Calculated properties

At the DFT (PBEsol) level, Be3PbS3Se (Pmm2, orthorhombic) (remark: without LO-TO splitting) shows a highest optical phonon frequency at Γ of 597 cm⁻¹.
At the MS-PBEl level, W2MoCo2Ni7 (C2/m) shows a D(E) averaged from about 0.4 eV below to about 0.4 eV above EF of 0.961 states/eV per atom.
At the r2SCAN meta-GGA level, EuLiP (P6_3/mmc, hexagonal) shows a D(E) averaged from about 0.2 eV below to about 0.2 eV above EF of 1.156 states/eV per atom, a spin polarisation in the vicinity of the Fermi level of 100 % and a largest atomic spin magnetic moment of 6.533 μB.
At the PBEsol+U level, CrVO4-type O4PV (↑↑↓↓ spin order) shows a net magnetization of 0.00 μ_B/atom.
At the SevenNet-0 (machine-learned potential) level, YSc6InN8 (C2/m) shows a formation energy from the elements of -1.64 eV atom⁻¹.
At the B1WC level, HS2V (R3m, rhombohedral) (+2% [1-100] uniaxial strain) shows a calculated Eg of 1.82 eV.
According to PET-OMAD-S (machine-learned potential), Ti5Ru3 (P4/mmm) has a B0 of 167 GPa.
According to DFT-LDA, GeS (Pmma, orthorhombic) has a D(E) averaged from about 0.2 eV below to about 0.2 eV above EF of 0.067 states/eV per atom.
In experiments on CrAl3 (phase not stated), the formation enthalpy is -12 kcal/mol (298 K). At the PET-OMat-S (machine-learned potential) level, CrAl3 (I4/mmm) (remark: not the ground state) shows a formation energy from the elements of -0.10 eV atom⁻¹.
According to MACE-MPA-0 (machine-learned potential), AgAu2CoIn (P3m1, trigonal) has a volume of 19.2 Å^3/atom.
According to PBEsol+SOC, Co5Si3U (P4/mmm, tetragonal) (+2.25% (001) biaxial strain, out-of-plane dimension fixed) (remark: doubtful: a control may not isolate what it is meant to, or may not be quite as described) has a net magnetization of 0.61 μ_B/atom.
At the vdW-DF level, N2O8SnSr (C2/m, monoclinic) shows an electron effective mass m* of 0.73 m_0.
According to MACE-MPA-0 (machine-learned potential), ReS3Se3Sn2 (Cm, monoclinic) (remark: doubtful: it includes the strain energy of another functional's geometry) has a formation energy from the elements of -0.09 eV atom⁻¹.
At the DFT (PBEsol) level, K2YAsO4 (P2/m) (remark: doubtful) shows an electron effective mass m* of 0.54 m_0.
According to PET-OMAD-S (machine-learned potential), N3Zr4 (Cmmm, orthorhombic) (+1.2% equibiaxial strain in (001)) has a volume of 13.7 Å^3/atom.
At the TM level, anti-La2O3-type Mg3N2 (+3% (11-20) biaxial strain, out-of-plane dimension fixed) shows a hole effective mass mh* harmonically averaged over directions of 0.343 m_0, an E_strain of 15.27 meV/atom and an average in-plane stress (σxx + σyy)/2 (tensile > 0) of 6.881 GPa.